DFT results

Compound, Space group, Case, Functional, "Adsorption energy of CO by a learned potential, on a structure that it relaxed and DFT didn't [eV]"
C2 Mo2 Zr1, R-3m, (01-15) face, "learned potential, on a structure that it relaxed and DFT didn't", -1.28
Al4 Ga2 Pd4 Rh1, P-3m1, "(0001) face, slab: large", "learned potential, on a structure that it relaxed and DFT didn't", -0.25
Ge2 Hf3 N2, P-3m1, "(0001) face, slab: large", "learned potential, on a structure that it relaxed and DFT didn't", -0.08
Au2 Rh3 Zr1, P-3m1, (10-10) face, "learned potential, on a structure that it relaxed and DFT didn't", -2.05
Ru3 Zn1, Pmma, (001) face, "learned potential, on a structure that it relaxed and DFT didn't", -1.57
half-Heusler ZrRuSb, -, (110) face, "learned potential, on a structure that it relaxed and DFT didn't", -2.35
Hf1 Ru2 Ti1, Fm-3m, (110) face, "learned potential, on a structure that it relaxed and DFT didn't", -2.00
Os1 Ru1 Ti2, Fm-3m, (110) face, "learned potential, on a structure that it relaxed and DFT didn't", -2.19
Ru3B, P-3m1, (0001) surface, "learned potential, on a structure that it relaxed and DFT didn't", -1.85
Ge6 Ni6 Pd5, I4/mmm, (101) face, "learned potential, on a structure that it relaxed and DFT didn't", -1.38
Mg4 Nb1 Rh4 Ti1, Cmmm, (010) face, "learned potential, on a structure that it relaxed and DFT didn't", -0.46
Ga1 Ni1, P6/mmm, (0001) face, "learned potential, on a structure that it relaxed and DFT didn't", -1.49